First-principles data

Br14Fe3K6 (No. 1) was studied in r2SCAN+U+rVV10 shifted to the HSE06 gap, where its computed absorption threshold measured from the band-gap energy equals 1.04 eV, its photon energy at which the direct absorption coefficient reaches 10 μm⁻¹ equals 3.07 eV, its absorption coefficient at 589 nm from direct transitions equals 0.00 per μm and its photovoltaic efficiency limit of a 0.5 μm film from direct optical transitions equals 6.1 %.
AlCuSeTe (No. 24) was studied in DFT-r2SCAN, where its mean Bader charge on copper atoms equals 0.32 e, its mean Bader charge on aluminum atoms equals 2.10 e, its mean Bader charge on tellurium atoms equals -1.12 e and its mean Bader charge on selenium atoms equals -1.30 e.
Al5CuNi2Ti2 (No. 127) was studied in DFT-r2SCAN, where its absolute value of eQV_zz/h at the nickel nucleus equals 10.7 MHz, its highest Ni NQR frequency equals 5.67 MHz, its Vzz at the Cu nucleus equals -0.36 ×10²¹ V/m², its ηQ(Cu) equals 0.00, its absolute value of eQV_zz/h at the copper nucleus equals 1.90 MHz and its highest Cu NQR frequency equals 0.952 MHz.
Within DFT-r2SCAN, Ir4MnNb3 (No. 51) is found to have a Nb 4d partial density of states at the Fermi level per eV per Nb atom of 0.78, a Mn 3d partial density of states at the Fermi level per eV per Mn atom of 0.41 and an Ir 5d partial density of states at the Fermi level per eV per Ir atom of 0.43.
MoPt12Rh3 (No. 123) was studied in DFT-r2SCAN, where its ρλ along the worst axis equals 12.9 ×10⁻¹⁶ Ω m² and its spin polarisation of the current equals -7 %.
BaGaN (No. 8) was studied in DFT-r2SCAN, where its ρλ along the worst axis equals 132 ×10⁻¹⁶ Ω m².
Within DFT-r2SCAN, ThMn12-type Fe12Y (No. 139) is found to have an average volume per atom of 13.2 Å³ per atom.
Within DFT-r2SCAN, CoGa4Rh5 (No. 123) is found to have an elastic constant C11 of 313 GPa, an elastic constant C12 of 159 GPa, an elastic constant C13 of 159 GPa, an elastic constant C33 of 315 GPa, an elastic constant C44 of 94.1 GPa and an elastic constant C66 of 101 GPa.